{"formula": "BiRuSc2", "sg": "P4/mmm", "case": "Hf_Sc defect, 1 in 16", "xc": "r2SCAN", "density of states within about 0.4 eV of the Fermi energy [states/eV per atom]": 0.390}
{"formula": "AlTa4S8", "sg": "F-43m", "case": "Br_S defect (3-fold site), 3.12% Br", "xc": "r2SCAN-L", "remark": "doubtful: the cells may differ in a second way, such as a distortion that only some of them made, so their differences needn't come from the stated change", "density of states within about 0.4 eV of the Fermi energy [states/eV per atom]": 0.293}
{"formula": "LiK2As", "sg": "Cmcm", "case": "As_Li (q = 0) defect, 32-atom cell, from the pure elements", "xc": "PBEsol", "E_f [eV]": 0.56}
{"formula": "ZrHf2N(100) surface", "sg": "Cmmm", "case": "4.8 Å film", "xc": "r2SCAN", "surface formation energy [J m-2]": 1.88}
{"formula": "Ba4Sr4Ca5", "sg": "P-1", "case": "neutral Sr-on-Ca antisite (next to 4 Ba and 8 Ca), 26-atom cell", "xc": "r2SCAN", "average outward movement of the atoms coordinating the defect site [angstrom]": 0.045, "largest displacement magnitude among host-lattice atoms [angstrom]": 0.050}
{"formula": "ordered Zr0.75Ti0.25As", "sg": "P3m1", "case": "V_As (q = 0) defect (site 2 of 4), 32-atom cell, from the pure elements", "xc": "r2SCAN+D3(BJ)", "E_f [eV]": 4.29}
{"formula": "Ni2AgCu5", "sg": "Pmm2", "xc": "SevenNet-0 (machine-learned potential)", "mean atomic volume [A^3/atom]": 12.3}
{"formula": "ZnV8", "sg": "I4/mmm", "case": "B_i (q = 0) defect, 27-atom cell, Zn-rich", "xc": "SOGGA11", "remark": "doubtful: it includes the strain energy of another functional's geometry", "E_f [eV]": 1.59}
{"formula": "Pt3V2S3Se7", "sg": "Cm", "case": "2D sheet, 2 layers", "xc": "r2SCAN+D3(BJ)", "magnetization M [μB per atom]": 0.13}
{"formula": "NiPd3Ge4", "sg": "Pm", "xc": "HSE06", "density of states within about 0.4 eV of the Fermi energy [states/eV per atom]": 0.236}
{"formula": "InCuRhZr", "case": "(110) slab, about 9 Å thick, with Ag for the outermost Cu", "xc": "HSE12+SOC", "density of states within about 0.2 eV of the Fermi energy [states/eV per atom]": 0.442}
{"formula": "Nb2HfGe(001) surface", "sg": "Cmcm", "case": "4.1 Å film", "xc": "HSE06", "theoretical VBM–CBM gap [eV]": 0.00}
{"formula": "PdNi5Co6Fe4", "sg": "P1", "xc": "HISS", "remark": "doubtful: it includes the strain energy of another functional's geometry", "enthalpy of mixing ΔH_mix from the C2/m end members Fe2Co3Ni3 and Fe2Co3Pd3 [meV per atom]": 0.837}
{"formula": "nickel monoselenide (NiSe)", "sg": "P-3m1", "case": "2D sheet, 1 layer", "xc": "PBEsol+DMFT", "highest long-lived on-site d-electron moment in the paramagnetic (PM) phase [Bohr magnetons]": 0.112, "max. instantaneous d moment [Bohr magnetons]": 1.076, "m*/m_band": 1.338}
{"formula": "Zn2CdMg3O6", "sg": "C222", "case": "Mg_i (q = 0) defect, 24-atom cell, from the pure elements", "xc": "HSE06", "remark": "doubtful: it includes the strain energy of another functional's geometry", "E_f [eV]": 2.89}
{"formula": "Ag2CaLi2P2(11-20) surface", "sg": "R-3m", "case": "10.6 Å film", "xc": "r2SCAN", "avg. NN distance rNN [angstrom]": 2.561, "film thickness (nucleus to nucleus) [angstrom]": 8.852, "separation of the closest pair of atoms [angstrom]": 2.445}
{"formula": "ilmenite-type magnesium metasilicate", "case": "Cr_Si defect, 1 in 8", "xc": "r2SCAN", "remark": "doubtful: the run may have ended in a false, metastable or unconverged electronic or spin state", "theoretical energy gap between occupied and unoccupied states [eV]": 0.000}
{"formula": "In2Zr6N", "sg": "Fm-3m", "case": "O_N defect, 1 in 4", "xc": "r2SCAN+D3(BJ)-ATM", "density of states within about 0.4 eV of the Fermi energy [states/eV per atom]": 0.894}
{"formula": "Bi2Se2Te(010) surface", "sg": "Immm", "case": "8.7 Å film", "xc": "optB88-vdW", "VBM depth below vacuum [eV]": 5.41}
{"formula": "CrTa3C4", "sg": "P4/mmm", "case": "Fe_Cr defect, 1 in 4", "xc": "r2SCAN", "remark": "doubtful: it includes the strain energy of another functional's geometry", "energy of substitution [eV]": 1.38}
{"formula": "AgNi2Pd2Sn", "sg": "Imm2", "xc": "PET-OMat-S (machine-learned potential)", "remark": "doubtful: the cell and its end members may not have kept one structure", "enthalpy of mixing ΔH_mix from the F-43m end members AgNi4Sn and AgPd4Sn [meV per atom]": -6.943}
{"formula": "Ni2Co2Fe", "sg": "I4mm", "xc": "r2SCAN", "density of states within about 0.2 eV of the Fermi energy [states/eV per atom]": 0.801, "spin polarization near the Fermi level [%]": -63.81, "Voigt–Reuss–Hill shear modulus [GPa]": 81.32, "polycrystalline Young's modulus (Hill) [GPa]": 215.8, "elastic tensor component C11 [GPa]": 376.7, "elastic tensor component C12 [GPa]": 80.26}
{"formula": "Zn2Ni3Hf", "sg": "P-3m1", "xc": "PBEsol", "remark": "without LO-TO splitting", "highest Γ-point phonon frequency [cm-1]": 251}
{"formula": "4Hc-tantalum(IV) selenide", "sg": "P63mc", "case": "W_Ta defect (site 1 of 2), 1 in 12", "xc": "rVV10", "energy of substitution [eV]": 0.93}